First-principles data

Q: What does DFT-LDA give for LaSc4InN6 in C2/m?
A: The electron effective mass is 0.44 electron masses.